Relaxed structures from a DFT study of Te on Si's site next to Te on Si's site in Si (Fd-3m)

They can include metastable forms and reference structures, such as a clean host or a free molecule. Learned potentials proposed many of the starting structures, and made any amorphous part.

A periodic cell (Si214Te2), relaxed in HSE06:
216
Lattice="16.3327 0 0 0 0 16.3327 0 -16.3327 0" pbc="T T T"
Si 6.133 -15.648 0.684
Si 11.546 -15.65 0.683
Si 3.415 -12.91 0.69
Si 8.842 -12.926 0.681
Si 14.289 -12.908 0.683
Si 0.683 -10.201 0.683
Si 6.129 -10.207 0.681
Si 11.565 -10.203 0.681
Si 3.411 -7.491 0.677
Si 8.846 -7.49 0.681
Si 14.287 -7.494 0.684
Si 0.653 -4.805 0.718
Si 6.13 -4.772 0.677
Si 11.549 -4.776 0.69
Si 3.444 -2.014 0.718
Si 8.84 -2.044 0.683
Si 0.779 -15.498 0.835
Si 14.137 -2.14 0.835
Si 4.765 -14.291 2.042
Si 10.197 -14.284 2.049
Si 2.042 -11.557 2.047
Si 7.484 -11.567 2.045
Si 12.923 -11.558 2.049
Si 4.764 -8.85 2.043
Si 10.206 -8.845 2.045
Si 15.651 -8.848 2.046
Si 7.489 -6.125 2.043
Si 12.93 -6.126 2.042
Si 10.196 -3.403 2.047
Si 7.487 -0.679 2.046
Si 15.625 -14.231 2.101
Si 2.046 -6.144 2.054
Si 4.783 -3.407 2.054
Si 15.657 -3.421 2.077
Si 2.06 -0.685 2.077
Si 12.87 -0.654 2.101
Si 8.842 -15.652 3.407
Si 3.415 -15.643 3.423
Si 14.289 -15.65 3.425
Si 0.688 -12.899 3.434
Si 6.125 -12.928 3.405
Si 11.567 -12.928 3.405
Si 3.407 -10.205 3.407
Si 8.846 -10.207 3.404
Si 14.29 -10.203 3.407
Si 0.683 -7.5 3.415
Si 6.125 -7.487 3.4
Si 11.567 -7.486 3.405
Si 3.403 -4.764 3.399
Si 8.844 -4.768 3.407
Si 14.282 -4.776 3.423
Si 0.68 -2.041 3.423
Si 6.139 -2.044 3.415
Si 11.538 -2.049 3.434
Si 2.042 -14.286 4.775
Si 7.484 -14.288 4.766
Si 12.923 -14.284 4.774
Si 4.765 -11.568 4.765
Si 10.206 -11.567 4.766
Si 15.648 -11.556 4.777
Si 2.045 -8.852 4.771
Si 7.485 -8.846 4.764
Si 12.927 -8.845 4.765
Si 4.766 -6.127 4.761
Si 10.207 -6.126 4.765
Si 15.656 -6.134 4.772
Si 2.048 -3.409 4.771
Si 7.491 -3.406 4.771
Si 12.925 -3.403 4.775
Si 4.773 -0.684 4.772
Si 10.195 -0.676 4.777
Si 15.651 -0.679 4.779
Si 0.683 -15.65 6.132
Si 6.129 -15.652 6.126
Si 11.565 -15.652 6.13
Si 3.407 -12.925 6.127
Si 8.846 -12.929 6.126
Si 14.29 -12.926 6.13
Si 0.686 -10.212 6.121
Si 6.125 -10.207 6.126
Si 11.568 -10.207 6.126
Si 3.408 -7.486 6.123
Si 8.846 -7.486 6.126
Si 14.291 -7.49 6.126
Si 0.682 -4.767 6.127
Si 6.125 -4.769 6.123
Si 11.564 -4.768 6.127
Si 3.406 -2.043 6.127
Si 8.851 -2.047 6.121
Si 14.289 -2.044 6.132
Si 4.764 -14.29 7.483
Si 10.206 -14.288 7.488
Si 15.651 -14.287 7.484
Si 2.045 -11.562 7.481
Si 7.485 -11.569 7.487
Si 12.927 -11.567 7.488
Si 15.651 -8.867 7.466
Si 4.766 -8.846 7.486
Si 10.208 -8.846 7.487
Si 2.047 -6.129 7.48
Si 7.485 -6.127 7.486
Si 12.929 -6.125 7.483
Si 4.768 -3.408 7.48
Si 10.2 -3.406 7.481
Si 15.652 -3.407 7.484
Si 2.046 -0.681 7.485
Si 7.506 -0.679 7.466
Si 12.925 -0.679 7.484
Si 3.411 -15.656 8.841
Si 8.846 -15.652 8.843
Si 14.287 -15.648 8.839
Si 0.683 -12.918 8.833
Si 6.125 -12.933 8.846
Si 11.567 -12.928 8.846
Si 3.408 -10.21 8.847
Si 8.846 -10.207 8.846
Si 14.291 -10.207 8.843
Si 0.69 -7.526 8.807
Si 6.123 -7.484 8.849
Si 11.572 -7.486 8.846
Si 3.401 -4.763 8.845
Si 8.849 -4.769 8.847
Si 14.295 -4.772 8.841
Si 6.165 -2.051 8.807
Si 0.686 -2.047 8.841
Si 11.557 -2.044 8.832
Si 15.651 -6.187 10.146
Si 4.826 -0.68 10.146
Si 2.046 -14.278 10.189
Si 7.489 -14.29 10.207
Si 12.93 -14.291 10.207
Si 4.766 -11.572 10.206
Si 10.207 -11.568 10.206
Si 15.656 -11.56 10.198
Si 2.047 -8.853 10.204
Si 7.485 -8.846 10.206
Si 12.929 -8.85 10.207
Si 4.76 -6.121 10.211
Si 10.211 -6.127 10.206
Si 2.043 -3.404 10.211
Si 7.492 -3.408 10.204
Si 12.917 -3.407 10.189
Si 10.199 -0.684 10.198
Si 15.649 -0.678 10.189
Si 0.653 -15.615 11.528
Si 0.672 -4.845 11.488
Si 3.484 -2.032 11.488
Si 14.254 -2.014 11.528
Si 6.13 -15.656 11.561
Si 11.549 -15.643 11.556
Si 3.403 -12.933 11.568
Si 8.844 -12.925 11.564
Si 14.281 -12.91 11.556
Si 0.682 -10.206 11.565
Si 6.125 -10.21 11.564
Si 11.564 -10.205 11.564
Si 3.402 -7.488 11.57
Si 8.849 -7.486 11.564
Si 14.295 -7.491 11.561
Si 6.126 -4.763 11.57
Si 11.572 -4.764 11.568
Si 8.845 -2.043 11.565
Si 15.433 -3.628 12.705
Si 2.266 -0.462 12.706
Si 4.783 -14.278 12.925
Si 10.196 -14.286 12.929
Si 15.657 -14.255 12.912
Si 2.048 -11.561 12.923
Si 7.491 -11.562 12.927
Si 12.925 -11.557 12.929
Si 4.768 -8.853 12.925
Si 10.2 -8.852 12.926
Si 15.652 -8.848 12.926
Si 2.043 -6.121 12.928
Si 7.491 -6.129 12.925
Si 12.917 -6.144 12.925
Si 4.76 -3.404 12.928
Si 10.2 -3.409 12.923
Si 7.487 -0.681 12.926
Si 12.894 -0.685 12.912
Te 1.197 -2.558 13.775
Si 14.137 -15.498 14.192
Si 8.84 -15.65 14.289
Si 3.443 -15.615 14.318
Si 0.68 -12.91 14.291
Si 6.139 -12.918 14.289
Si 11.538 -12.899 14.284
Si 3.406 -10.206 14.289
Si 8.851 -10.212 14.286
Si 14.289 -10.201 14.288
Si 0.686 -7.491 14.285
Si 6.165 -7.526 14.282
Si 11.557 -7.5 14.289
Si 3.484 -4.845 14.3
Si 8.845 -4.767 14.289
Si 14.254 -4.805 14.318
Si 6.13 -2.047 14.285
Si 11.549 -2.041 14.291
Si 2.06 -14.255 15.647
Si 4.773 -11.56 15.648
Si 10.199 -6.134 15.648
Si 12.894 -3.421 15.647
Si 7.487 -14.287 15.653
Si 12.87 -14.231 15.679
Si 10.195 -11.556 15.657
Si 15.651 -11.553 15.653
Si 7.506 -8.867 15.654
Si 2.046 -8.848 15.652
Si 12.925 -8.848 15.653
Si 4.826 -6.187 15.653
Si 15.649 -6.143 15.655
Si 7.487 -3.407 15.652
Si 4.782 -0.678 15.655
Si 10.192 -0.679 15.653
Te 15.599 -0.627 15.705
Si 2.267 -3.627 15.871

A periodic cell (Si214Te2, charge +1, net moment 1 μB), relaxed in HSE06:
216
Lattice="16.3327 0 0 0 0 16.3327 0 -16.3327 0" pbc="T T T"
Si 6.128 -15.651 0.681
Si 11.563 -15.65 0.687
Si 0.683 -15.648 0.688
Si 3.407 -12.925 0.683
Si 8.845 -12.928 0.682
Si 14.289 -12.924 0.687
Si 0.685 -10.212 0.677
Si 6.126 -10.207 0.681
Si 11.567 -10.206 0.682
Si 3.408 -7.487 0.678
Si 8.846 -7.487 0.681
Si 14.29 -7.489 0.682
Si 0.682 -4.768 0.682
Si 6.126 -4.769 0.678
Si 11.564 -4.768 0.683
Si 3.407 -2.043 0.682
Si 8.851 -2.046 0.677
Si 14.287 -2.044 0.688
Si 4.765 -14.288 2.038
Si 10.205 -14.287 2.044
Si 15.651 -14.286 2.041
Si 2.045 -11.563 2.037
Si 7.485 -11.568 2.042
Si 12.926 -11.566 2.044
Si 15.65 -8.867 2.022
Si 4.766 -8.847 2.042
Si 10.207 -8.846 2.042
Si 2.047 -6.13 2.035
Si 7.485 -6.127 2.042
Si 12.927 -6.126 2.038
Si 4.769 -3.408 2.035
Si 10.201 -3.407 2.037
Si 15.651 -3.407 2.039
Si 2.046 -0.68 2.039
Si 7.506 -0.679 2.022
Si 12.925 -0.679 2.041
Si 3.411 -15.654 3.395
Si 8.846 -15.651 3.399
Si 14.286 -15.647 3.396
Si 0.682 -12.918 3.39
Si 6.126 -12.932 3.401
Si 11.566 -12.927 3.402
Si 3.408 -10.21 3.401
Si 8.846 -10.207 3.401
Si 14.29 -10.207 3.399
Si 0.691 -7.527 3.361
Si 6.124 -7.485 3.403
Si 11.571 -7.487 3.401
Si 3.404 -4.765 3.398
Si 8.849 -4.769 3.401
Si 14.293 -4.772 3.395
Si 6.166 -2.052 3.361
Si 0.688 -2.049 3.393
Si 11.557 -2.043 3.389
Si 2.049 -14.276 4.743
Si 15.649 -6.191 4.697
Si 12.914 -3.41 4.743
Si 4.831 -0.677 4.697
Si 15.653 -0.681 4.741
Si 7.49 -14.288 4.762
Si 12.928 -14.289 4.761
Si 4.767 -11.572 4.76
Si 10.206 -11.567 4.762
Si 15.655 -11.562 4.756
Si 2.047 -8.853 4.758
Si 12.927 -8.851 4.762
Si 7.486 -8.847 4.761
Si 4.762 -6.124 4.765
Si 10.211 -6.128 4.76
Si 2.044 -3.404 4.76
Si 7.492 -3.408 4.758
Si 10.201 -0.684 4.756
Si 0.673 -4.85 6.038
Si 3.489 -2.034 6.038
Si 6.133 -15.654 6.116
Si 0.651 -15.613 6.084
Si 11.549 -15.64 6.112
Si 3.404 -12.93 6.123
Si 8.845 -12.925 6.12
Si 14.279 -12.91 6.112
Si 0.682 -10.207 6.121
Si 6.126 -10.21 6.119
Si 11.564 -10.206 6.12
Si 3.404 -7.49 6.123
Si 8.849 -7.487 6.119
Si 14.293 -7.494 6.116
Si 6.129 -4.765 6.123
Si 11.569 -4.765 6.123
Si 8.846 -2.043 6.121
Si 14.252 -2.012 6.084
Si 15.445 -3.619 7.269
Si 2.258 -0.473 7.269
Si 4.784 -14.276 7.479
Si 10.197 -14.285 7.486
Si 15.656 -14.254 7.472
Si 2.048 -11.562 7.48
Si 7.49 -11.563 7.482
Si 12.923 -11.558 7.486
Si 4.769 -8.853 7.481
Si 10.201 -8.852 7.482
Si 15.651 -8.849 7.481
Si 2.043 -6.129 7.484
Si 7.492 -6.13 7.481
Si 12.915 -6.145 7.479
Si 4.768 -3.404 7.484
Si 10.201 -3.409 7.48
Si 7.488 -0.68 7.481
Si 12.892 -0.685 7.472
Te 1.229 -2.59 8.298
Si 8.839 -15.648 8.845
Si 14.14 -15.501 8.761
Si 0.678 -12.907 8.849
Si 6.138 -12.918 8.845
Si 11.538 -12.899 8.841
Si 3.407 -10.207 8.845
Si 8.851 -10.212 8.843
Si 14.287 -10.201 8.845
Si 0.687 -7.496 8.84
Si 6.166 -7.527 8.837
Si 11.557 -7.499 8.845
Si 8.845 -4.768 8.845
Si 6.135 -2.049 8.84
Si 11.545 -2.039 8.849
Si 3.443 -15.613 8.876
Si 3.489 -4.85 8.854
Si 14.252 -4.805 8.876
Si 2.055 -14.254 10.204
Si 7.486 -14.286 10.209
Si 12.868 -14.229 10.241
Si 4.772 -11.562 10.204
Si 10.195 -11.556 10.214
Si 15.649 -11.551 10.211
Si 7.506 -8.867 10.21
Si 2.046 -8.849 10.209
Si 12.925 -8.847 10.209
Si 4.83 -6.191 10.211
Si 10.201 -6.133 10.205
Si 15.653 -6.147 10.207
Si 7.488 -3.407 10.209
Si 12.892 -3.416 10.204
Si 4.786 -0.681 10.207
Si 10.19 -0.677 10.211
Te 15.624 -0.652 10.236
Si 2.258 -3.619 10.415
Si 6.131 -15.647 11.574
Si 11.541 -15.647 11.574
Si 3.415 -12.91 11.581
Si 8.841 -12.924 11.571
Si 14.286 -12.902 11.574
Si 0.683 -10.201 11.573
Si 6.128 -10.207 11.57
Si 11.563 -10.202 11.571
Si 3.411 -7.494 11.567
Si 8.846 -7.489 11.57
Si 14.286 -7.493 11.574
Si 0.651 -4.805 11.608
Si 6.132 -4.772 11.567
Si 11.549 -4.776 11.581
Si 3.444 -2.012 11.608
Si 8.839 -2.044 11.573
Si 0.766 -15.501 11.72
Si 14.139 -2.127 11.721
Si 4.766 -14.289 12.932
Si 10.194 -14.281 12.94
Si 2.041 -11.558 12.937
Si 7.483 -11.566 12.934
Si 12.92 -11.556 12.94
Si 4.765 -8.851 12.933
Si 10.205 -8.844 12.934
Si 15.651 -8.847 12.935
Si 2.048 -6.145 12.945
Si 7.489 -6.126 12.933
Si 12.928 -6.127 12.932
Si 4.784 -3.41 12.945
Si 10.197 -3.402 12.937
Si 7.486 -0.679 12.935
Si 15.619 -14.229 12.992
Si 15.656 -3.416 12.968
Si 2.055 -0.685 12.968
Si 12.868 -0.648 12.992
Si 8.841 -15.65 14.297
Si 3.415 -15.64 14.311
Si 14.286 -15.647 14.319
Si 0.687 -12.899 14.322
Si 6.125 -12.927 14.294
Si 11.565 -12.926 14.295
Si 3.407 -10.206 14.296
Si 8.845 -10.206 14.293
Si 14.289 -10.202 14.297
Si 0.682 -7.499 14.303
Si 6.126 -7.487 14.289
Si 11.566 -7.487 14.294
Si 3.404 -4.765 14.291
Si 8.845 -4.768 14.296
Si 14.279 -4.776 14.311
Si 0.678 -2.039 14.315
Si 6.138 -2.043 14.303
Si 11.538 -2.048 14.322
Si 4.767 -6.128 15.649
Si 2.041 -14.285 15.663
Si 7.483 -14.287 15.655
Si 12.92 -14.281 15.666
Si 4.765 -11.567 15.654
Si 10.205 -11.566 15.655
Si 15.646 -11.556 15.665
Si 2.045 -8.852 15.659
Si 7.485 -8.846 15.653
Si 12.926 -8.844 15.655
Si 10.206 -6.126 15.654
Si 15.655 -6.133 15.659
Si 2.048 -3.409 15.659
Si 7.49 -3.407 15.659
Si 12.923 -3.402 15.663
Si 4.772 -0.684 15.659
Si 10.195 -0.675 15.665
Si 15.649 -0.677 15.67

A periodic cell (Si214Te2, charge +2), relaxed in HSE06:
216
Lattice="16.3327 0 0 0 0 16.3327 0 -16.3327 0" pbc="T T T"
Si 6.13 -15.645 0.687
Si 11.538 -15.644 0.688
Si 3.415 -12.909 0.696
Si 8.84 -12.924 0.684
Si 14.283 -12.899 0.688
Si 0.682 -10.201 0.686
Si 6.128 -10.207 0.683
Si 11.562 -10.201 0.684
Si 3.413 -7.498 0.681
Si 8.846 -7.489 0.683
Si 14.284 -7.491 0.687
Si 0.645 -4.804 0.721
Si 6.137 -4.774 0.681
Si 11.548 -4.776 0.696
Si 3.443 -2.006 0.721
Si 8.84 -2.043 0.686
Si 0.759 -15.502 0.83
Si 14.141 -2.12 0.83
Si 4.767 -14.287 2.046
Si 2.041 -11.558 2.05
Si 7.483 -11.566 2.046
Si 4.767 -8.853 2.047
Si 10.205 -8.844 2.046
Si 15.651 -8.847 2.046
Si 7.491 -6.128 2.047
Si 12.926 -6.128 2.046
Si 10.197 -3.402 2.05
Si 7.486 -0.679 2.046
Si 10.193 -14.279 2.053
Si 15.614 -14.229 2.104
Si 12.918 -11.554 2.053
Si 2.054 -6.145 2.059
Si 4.784 -3.415 2.059
Si 15.654 -3.412 2.084
Si 2.051 -0.682 2.084
Si 12.868 -0.643 2.104
Si 3.415 -15.637 3.423
Si 8.84 -15.649 3.409
Si 14.283 -15.644 3.434
Si 0.686 -12.9 3.432
Si 6.126 -12.926 3.407
Si 11.563 -12.924 3.408
Si 3.407 -10.206 3.409
Si 8.845 -10.206 3.405
Si 14.288 -10.201 3.409
Si 0.68 -7.496 3.412
Si 6.128 -7.489 3.402
Si 11.564 -7.487 3.407
Si 3.405 -4.766 3.409
Si 8.845 -4.769 3.409
Si 14.276 -4.776 3.423
Si 0.676 -2.037 3.43
Si 6.135 -2.041 3.412
Si 11.539 -2.048 3.432
Si 2.041 -14.283 4.775
Si 7.483 -14.286 4.767
Si 12.918 -14.279 4.779
Si 4.766 -11.567 4.766
Si 10.204 -11.565 4.768
Si 15.645 -11.557 4.776
Si 2.046 -8.85 4.769
Si 7.486 -8.847 4.766
Si 12.925 -8.844 4.767
Si 4.77 -6.131 4.762
Si 10.205 -6.127 4.766
Si 15.655 -6.132 4.77
Si 2.047 -3.408 4.772
Si 7.489 -3.407 4.769
Si 12.922 -3.402 4.775
Si 4.771 -0.683 4.77
Si 10.196 -0.673 4.776
Si 15.647 -0.675 4.783
Si 6.128 -15.65 6.125
Si 0.682 -15.647 6.132
Si 11.562 -15.649 6.131
Si 3.408 -12.924 6.126
Si 8.845 -12.927 6.126
Si 14.288 -12.924 6.131
Si 0.684 -10.212 6.12
Si 6.126 -10.207 6.126
Si 11.566 -10.206 6.126
Si 3.409 -7.488 6.122
Si 8.846 -7.487 6.126
Si 14.289 -7.489 6.125
Si 0.681 -4.769 6.126
Si 6.127 -4.77 6.122
Si 11.563 -4.769 6.126
Si 3.408 -2.042 6.126
Si 8.851 -2.045 6.12
Si 14.285 -2.043 6.132
Si 4.767 -14.285 7.48
Si 10.205 -14.286 7.488
Si 15.651 -14.286 7.486
Si 2.046 -11.564 7.482
Si 7.486 -11.567 7.486
Si 12.925 -11.566 7.488
Si 15.649 -8.867 7.466
Si 4.767 -8.847 7.486
Si 10.206 -8.847 7.486
Si 2.047 -6.131 7.479
Si 7.486 -6.128 7.486
Si 12.924 -6.128 7.48
Si 4.769 -3.408 7.479
Si 10.203 -3.407 7.482
Si 15.65 -3.408 7.481
Si 2.047 -0.678 7.481
Si 7.506 -0.678 7.466
Si 12.925 -0.679 7.486
Si 3.413 -15.652 8.835
Si 8.846 -15.65 8.843
Si 14.284 -15.645 8.841
Si 0.68 -12.92 8.836
Si 6.128 -12.931 8.844
Si 11.564 -12.926 8.845
Si 3.409 -10.21 8.845
Si 8.846 -10.207 8.845
Si 14.289 -10.207 8.843
Si 0.692 -7.528 8.804
Si 6.125 -7.486 8.847
Si 11.57 -7.489 8.844
Si 3.406 -4.767 8.84
Si 8.849 -4.77 8.845
Si 14.29 -4.774 8.835
Si 6.167 -2.053 8.804
Si 0.688 -2.049 8.83
Si 11.559 -2.041 8.836
Si 15.643 -6.198 10.135
Si 4.836 -0.671 10.135
Si 2.054 -14.274 10.187
Si 7.491 -14.285 10.204
Si 12.926 -14.287 10.205
Si 4.77 -11.57 10.202
Si 10.206 -11.567 10.206
Si 15.655 -11.563 10.201
Si 2.047 -8.854 10.202
Si 12.924 -8.853 10.204
Si 7.486 -8.847 10.205
Si 4.764 -6.125 10.207
Si 10.209 -6.131 10.202
Si 2.042 -3.403 10.195
Si 7.493 -3.408 10.202
Si 12.912 -3.415 10.188
Si 10.202 -0.683 10.201
Si 15.656 -0.685 10.179
Si 0.645 -15.611 11.529
Si 0.672 -4.857 11.475
Si 3.496 -2.033 11.475
Si 14.25 -2.006 11.529
Si 6.137 -15.652 11.559
Si 11.548 -15.637 11.556
Si 3.405 -12.924 11.566
Si 8.845 -12.924 11.564
Si 14.276 -12.909 11.556
Si 0.681 -10.207 11.564
Si 6.127 -10.21 11.563
Si 11.563 -10.206 11.564
Si 3.406 -7.493 11.565
Si 8.849 -7.488 11.563
Si 14.29 -7.498 11.559
Si 6.132 -4.768 11.565
Si 11.563 -4.766 11.567
Si 8.846 -2.042 11.564
Si 15.463 -3.6 12.733
Si 2.239 -0.492 12.733
Si 4.784 -14.274 12.918
Si 10.197 -14.283 12.931
Si 15.654 -14.249 12.921
Si 2.047 -11.561 12.925
Si 7.489 -11.564 12.925
Si 12.922 -11.558 12.931
Si 4.769 -8.854 12.925
Si 10.203 -8.85 12.925
Si 15.65 -8.851 12.924
Si 2.042 -6.137 12.929
Si 7.493 -6.131 12.925
Si 12.912 -6.145 12.918
Si 4.776 -3.403 12.929
Si 10.2 -3.408 12.925
Si 7.49 -0.678 12.924
Si 12.888 -0.682 12.921
Te 1.272 -2.633 13.699
Si 14.141 -15.502 14.213
Si 3.443 -15.611 14.327
Si 8.84 -15.647 14.289
Si 0.676 -12.902 14.295
Si 6.135 -12.92 14.291
Si 11.539 -12.9 14.285
Si 3.408 -10.207 14.29
Si 8.851 -10.212 14.288
Si 14.285 -10.201 14.289
Si 0.688 -7.503 14.283
Si 6.167 -7.528 14.279
Si 11.559 -7.496 14.291
Si 3.496 -4.857 14.3
Si 8.846 -4.769 14.29
Si 14.25 -4.804 14.327
Si 6.142 -2.049 14.283
Si 11.541 -2.037 14.295
Si 4.771 -11.563 15.65
Si 15.656 -6.153 15.648
Si 10.202 -6.132 15.65
Si 4.792 -0.685 15.648
Si 7.486 -14.286 15.653
Si 2.051 -14.249 15.65
Si 12.868 -14.229 15.69
Si 10.196 -11.557 15.659
Si 15.647 -11.55 15.657
Si 2.047 -8.851 15.654
Si 7.506 -8.867 15.655
Si 12.925 -8.847 15.653
Si 4.836 -6.197 15.662
Si 7.49 -3.408 15.654
Si 12.888 -3.412 15.65
Si 10.189 -0.675 15.657
Te 15.642 -0.671 15.662
Si 2.239 -3.6 15.841

A periodic cell (Si214Te2, charge +2), relaxed in HSE06:
216
Lattice="16.3327 0 0 0 0 16.3327 0 -16.3327 0" pbc="T T T"
Si 6.129 -15.65 0.68
Si 0.683 -15.647 0.687
Si 11.563 -15.649 0.687
Si 3.408 -12.924 0.682
Si 8.846 -12.927 0.681
Si 14.288 -12.924 0.687
Si 0.684 -10.213 0.675
Si 6.127 -10.207 0.681
Si 11.567 -10.206 0.681
Si 3.409 -7.488 0.677
Si 8.846 -7.488 0.681
Si 14.289 -7.49 0.68
Si 0.682 -4.769 0.681
Si 6.127 -4.77 0.677
Si 11.563 -4.769 0.682
Si 3.408 -2.042 0.681
Si 8.852 -2.045 0.675
Si 14.286 -2.043 0.687
Si 4.768 -14.286 2.035
Si 10.205 -14.287 2.043
Si 15.651 -14.286 2.041
Si 2.047 -11.564 2.038
Si 7.486 -11.567 2.041
Si 12.926 -11.566 2.043
Si 15.65 -8.867 2.021
Si 4.767 -8.847 2.041
Si 10.206 -8.847 2.041
Si 2.047 -6.131 2.034
Si 7.486 -6.128 2.041
Si 12.925 -6.128 2.035
Si 4.77 -3.408 2.034
Si 10.203 -3.407 2.037
Si 15.65 -3.409 2.036
Si 2.048 -0.678 2.036
Si 7.506 -0.678 2.021
Si 12.926 -0.679 2.041
Si 3.413 -15.652 3.39
Si 8.847 -15.65 3.398
Si 14.285 -15.646 3.396
Si 0.681 -12.92 3.391
Si 6.128 -12.931 3.399
Si 11.565 -12.926 3.4
Si 3.409 -10.21 3.4
Si 8.846 -10.207 3.4
Si 14.289 -10.208 3.398
Si 0.692 -7.528 3.359
Si 6.125 -7.486 3.402
Si 11.57 -7.489 3.399
Si 3.407 -4.768 3.395
Si 8.85 -4.77 3.4
Si 14.291 -4.774 3.39
Si 6.168 -2.053 3.359
Si 0.689 -2.049 3.385
Si 11.56 -2.041 3.391
Si 2.054 -14.274 4.743
Si 15.643 -6.198 4.69
Si 12.913 -3.415 4.743
Si 4.837 -0.671 4.69
Si 15.657 -0.685 4.735
Si 7.492 -14.286 4.76
Si 12.926 -14.287 4.76
Si 4.77 -11.57 4.757
Si 10.206 -11.567 4.761
Si 15.655 -11.563 4.756
Si 2.047 -8.854 4.757
Si 12.925 -8.853 4.76
Si 7.486 -8.847 4.76
Si 4.765 -6.125 4.762
Si 10.21 -6.131 4.757
Si 2.043 -3.403 4.75
Si 7.493 -3.408 4.757
Si 10.202 -0.683 4.756
Si 0.672 -4.857 6.03
Si 3.497 -2.033 6.03
Si 6.137 -15.652 6.114
Si 0.645 -15.611 6.084
Si 11.549 -15.637 6.111
Si 3.405 -12.924 6.122
Si 8.845 -12.924 6.119
Si 14.276 -12.909 6.111
Si 0.682 -10.207 6.119
Si 6.127 -10.21 6.118
Si 11.563 -10.206 6.119
Si 3.407 -7.493 6.12
Si 8.85 -7.488 6.118
Si 14.291 -7.498 6.114
Si 6.132 -4.768 6.12
Si 11.563 -4.766 6.122
Si 8.846 -2.042 6.119
Si 14.251 -2.006 6.084
Si 15.464 -3.6 7.288
Si 2.239 -0.492 7.288
Si 4.785 -14.274 7.473
Si 10.197 -14.283 7.486
Si 15.655 -14.249 7.476
Si 2.047 -11.561 7.48
Si 7.49 -11.564 7.481
Si 12.922 -11.558 7.486
Si 4.77 -8.854 7.48
Si 10.203 -8.85 7.481
Si 15.65 -8.851 7.479
Si 2.043 -6.137 7.484
Si 7.493 -6.131 7.48
Si 12.913 -6.145 7.473
Si 4.777 -3.403 7.484
Si 10.2 -3.408 7.48
Si 7.491 -0.678 7.479
Si 12.888 -0.683 7.476
Te 1.273 -2.633 8.254
Si 8.84 -15.647 8.844
Si 14.142 -15.502 8.769
Si 6.136 -12.92 8.846
Si 11.539 -12.9 8.84
Si 3.408 -10.207 8.845
Si 8.852 -10.213 8.843
Si 14.286 -10.201 8.844
Si 0.689 -7.503 8.838
Si 6.168 -7.528 8.835
Si 11.559 -7.497 8.846
Si 8.846 -4.769 8.845
Si 6.142 -2.049 8.838
Si 3.443 -15.611 8.882
Si 0.677 -12.902 8.85
Si 3.496 -4.857 8.855
Si 14.251 -4.804 8.882
Si 11.542 -2.037 8.85
Si 7.486 -14.286 10.208
Si 2.051 -14.249 10.205
Si 12.868 -14.229 10.245
Si 4.771 -11.563 10.205
Si 10.196 -11.557 10.214
Si 15.647 -11.55 10.212
Si 2.048 -8.851 10.209
Si 7.506 -8.867 10.21
Si 12.926 -8.847 10.209
Si 4.837 -6.197 10.217
Si 15.657 -6.153 10.203
Si 10.202 -6.132 10.205
Si 7.491 -3.409 10.209
Si 12.888 -3.412 10.205
Si 4.792 -0.685 10.203
Si 10.189 -0.676 10.212
Te 15.643 -0.671 10.216
Si 2.239 -3.6 10.396
Si 6.131 -15.646 11.575
Si 11.538 -15.645 11.576
Si 3.416 -12.909 11.584
Si 8.84 -12.924 11.572
Si 14.284 -12.899 11.576
Si 0.683 -10.201 11.574
Si 6.129 -10.208 11.57
Si 11.563 -10.201 11.572
Si 3.413 -7.498 11.569
Si 8.847 -7.489 11.57
Si 14.285 -7.491 11.575
Si 0.645 -4.804 11.609
Si 6.137 -4.774 11.569
Si 11.549 -4.776 11.584
Si 3.443 -2.006 11.609
Si 8.84 -2.043 11.574
Si 0.759 -15.502 11.718
Si 14.142 -2.119 11.718
Si 4.767 -14.287 12.933
Si 10.193 -14.279 12.941
Si 2.041 -11.558 12.937
Si 7.484 -11.566 12.934
Si 12.918 -11.554 12.941
Si 4.767 -8.853 12.935
Si 10.205 -8.844 12.934
Si 15.651 -8.847 12.934
Si 2.054 -6.145 12.947
Si 7.492 -6.128 12.935
Si 12.926 -6.128 12.933
Si 4.784 -3.415 12.947
Si 10.197 -3.402 12.937
Si 7.486 -0.679 12.934
Si 15.615 -14.229 12.992
Si 15.654 -3.412 12.972
Si 2.051 -0.682 12.972
Si 12.868 -0.643 12.992
Si 3.416 -15.637 14.311
Si 8.84 -15.649 14.297
Si 14.284 -15.645 14.321
Si 0.687 -12.9 14.32
Si 6.127 -12.926 14.295
Si 11.564 -12.925 14.296
Si 3.408 -10.206 14.297
Si 8.846 -10.206 14.293
Si 14.288 -10.201 14.297
Si 0.681 -7.497 14.3
Si 6.128 -7.489 14.29
Si 11.565 -7.487 14.295
Si 3.405 -4.766 14.296
Si 8.845 -4.769 14.297
Si 14.276 -4.776 14.311
Si 0.677 -2.037 14.318
Si 6.136 -2.041 14.3
Si 11.539 -2.048 14.32
Si 2.041 -14.283 15.663
Si 7.484 -14.287 15.655
Si 12.919 -14.279 15.667
Si 4.766 -11.567 15.654
Si 10.204 -11.565 15.656
Si 15.645 -11.557 15.664
Si 2.047 -8.85 15.657
Si 7.486 -8.847 15.653
Si 12.926 -8.844 15.655
Si 4.77 -6.131 15.65
Si 10.206 -6.127 15.654
Si 15.655 -6.132 15.658
Si 2.047 -3.408 15.66
Si 7.49 -3.407 15.656
Si 12.922 -3.402 15.663
Si 4.771 -0.683 15.658
Si 10.196 -0.674 15.664
Si 15.647 -0.676 15.671
